Calculated properties

At the OFR2 level, Nb$_2$In$_5$ [P4/mbm] (remark: doubtful: it includes the strain energy of another functional's geometry) shows a formation energy of -0.11 eV per atom.
At the rSCAN level, CPb$_3$ [Pmmn] (remark: doubtful: it includes the strain energy of another functional's geometry) shows a formation energy of 0.83 eV per atom.
Experiment gives Na3SbO4 (phase not stated) a formation enthalpy of -352 kcal/mol (298 K). According to SevenNet-0 (machine-learned potential), Na3SbO4 [P4122] has a formation energy of -1.69 eV per atom.
According to PET-MAD-S 1.6 (machine-learned potential), Nb$_2$PtGa$_3$ [P6$_3$/mmc] has a formation energy of -0.56 eV per atom.
According to MS-PBEl, Ba$_2$Mg$_2$BiAsH$_2$ [P2$_1$/m] has a formation energy of -0.76 eV per atom.
According to DFT-LDA, Li4Ba2SrCaP4 [C2/m] (remark: doubtful: it includes the strain energy of another functional's geometry) has a formation energy of -1.02 eV per atom.
At the DFT (r2SCAN) level, Y6MoSb2 [P-62m] shows a formation energy of -0.64 eV per atom.
According to DFT (r2SCAN), Zr$_8$GaCo$_3$ [P422] has a formation energy of -0.23 eV per atom.
At the hybrid DFT (HSE06) level, Cs$_2$LiAgBr$_4$ [P4mm] shows a formation energy of -1.56 eV per atom.
At the r2SCAN+SOC level, LaRuNAs [P4/nmm] (remark: doubtful: it includes the strain energy of another functional's geometry) shows a formation energy of -0.98 eV per atom.
At the rVV10 level, a nanosheet of HfZrVS$_6$ [Cm] (1 monolayer) shows a formation energy of -1.31 eV per atom.
According to DFT-LDA, MnPtS4 [P2/m] (remark: doubtful: it includes the strain energy of another functional's geometry) has a formation energy of -0.50 eV per atom.